DFT results

Within PBE, TaNb2Ru9 (P4/mmm) (-1.6% uniaxial strain along [110]) is found to have a strain averaged over the two transverse directions of 0.453 %.
TlGeI₃ (R3m, #160) (under uniaxial strain of +0.8% in the [0001] direction) was studied in r2SCAN, where its strain averaged over the two transverse directions equals -0.129 %.
Within PBE, Al₂NP (R3m, #160) (under uniaxial strain of -2.25% in the [0001] direction) is found to have a strain averaged over the two transverse directions of 0.542 %.
Within PBE, CsScMo₂O₈ (P3̄m1, #164) (under uniaxial strain of -1% in the [11̄00] direction) is found to have a strain averaged over the two transverse directions of 0.357 %.